Calculated properties

When CoCu2Pd2 (space group P3m1) (at 16 GPa) is calculated with r2SCAN+rVV10, the net magnetic moment is 0.48 μB per atom.
We ran r2SCAN meta-GGA on monoclinic Mg2 O3 V1 (space group C2/m, monoclinic) and found that its net magnetic moment is 0.00 μB per atom.
We ran BEEF-vdW on orthorhombic Ca2 Rh3 (space group Immm, orthorhombic) and found that its net magnetic moment is 0.22 μB per atom.
We ran optB88-vdW on tetragonal La1 Na1 O4 V1 (space group P4/nmm, tetragonal) (-2.25% [001] uniaxial strain, lateral dimensions fixed) (remark: not the ground state) and found that its net magnetic moment is 0.12 μB per atom.
We ran r2SCAN+rVV10 on Ta2BeCo3 (space group R-3m) (on the lattice of Ta2BeNb3) and found that its net magnetic moment is 1.24 μB per atom.
We ran BEEF-vdW on Ba2TiFeO6 (space group Fm-3m) and found that its net magnetic moment is 0.40 μB per atom.
We ran DFT (PBEsol) on trigonal Au2 Er1 Ga2 Sr1 (space group P-3m1, trigonal) and found that its net magnetic moment is 0.43 μB per atom.
When rhombohedral Mn1 Ni3 (space group R-3m, rhombohedral) is calculated with SOGGA11, the net magnetic moment is 1.23 μB per atom. In experiments on Ni0.75Mn0.25 (Pm-3m), the saturation moment per atom is 1.02 μB (atomically ordered).
When orthorhombic Cl3 F1 Rb2 V1 (space group Immm, orthorhombic) (uniaxial strain ε = +1.6% along [001]) is calculated with PBE0-1/3 (remark: not the ground state), the net magnetic moment is 0.43 μB per atom.
We ran r2SCAN meta-GGA on monoclinic gadolinium pyrosilicate (space group C2/m, monoclinic) (at 10 gigapascals) and found that its net magnetic moment is 1.27 μB per atom.
When rhombohedral Bi2 Cu1 O6 Ru1 (space group R3, rhombohedral) (at 4 gigapascals) is calculated with HSE06 hybrid DFT (remark: not the ground state), the net magnetic moment is 0.30 μB per atom.
We ran PBEsol+SOC on orthorhombic Au2 Co1 Cu1 Sn2 (space group Immm, orthorhombic) (remark: not the ground state) and found that its net magnetic moment is 0.14 μB per atom.
When rhombohedral K1 S2 Tb1 (space group R-3m, rhombohedral) is calculated with r2SCAN meta-GGA, the net magnetic moment is 1.50 μB per atom.
When Ta2IrCo3 (space group R-3m) is calculated with DFT-LDA, the net magnetic moment is 0.28 μB per atom.
When EuOCl (space group R-3m) is calculated with DFT (PBEsol), the net magnetic moment is 2.00 μB per atom.
When rhombohedral Al1 Cl6 Os1 (space group R-3m, rhombohedral) is calculated with AM05 (remark: not the ground state), the net magnetic moment is 0.00 μB per atom.
When ZnCrF6 (space group R-3) (-1.2% uniaxial strain along [0001]) is calculated with DFT (PBEsol), the net magnetic moment is 0.25 μB per atom.
We ran r2SCAN meta-GGA on tetragonal Cr7 Mn1 (space group I4/mmm, tetragonal) (remark: doubtful) and found that its net magnetic moment is 0.11 μB per atom.
We ran r2SCAN meta-GGA on cubic Al1 V3 (space group Pm-3n, cubic) (+1.5% [110] uniaxial strain, lateral dimensions fixed) and found that its net magnetic moment is 0.43 μB per atom.
We ran r2SCAN meta-GGA on orthorhombic Ni1 O4 Ta1 (space group F222, orthorhombic) (lattice fixed to that of FeTaO4) and found that its net magnetic moment is 0.00 μB per atom.
When monoclinic Co2 Fe1 Ir6 Zr3 (space group C2/m, monoclinic) is calculated with MS-B86bl (remark: not the ground state), the net magnetic moment is 0.19 μB per atom.
We ran DFT-LDA on hexagonal In1 Ni3 (space group P63/mmc, hexagonal) (-2.4% [1-100] uniaxial strain, lateral dimensions fixed) and found that its net magnetic moment is 0.12 μB per atom.
We ran DFT-LDA on cubic Cu1 Mo1 Ta1 V1 (space group F-43m, cubic) and found that its net magnetic moment is 0.00 μB per atom.
When cubic chromium dioxide (space group Pa-3, cubic) is calculated with HISS, the net magnetic moment is 0.67 μB per atom. Experiment gives CrO2 (rutile, P42/mnm) a saturation moment per atom of 0.67 μB (0 K).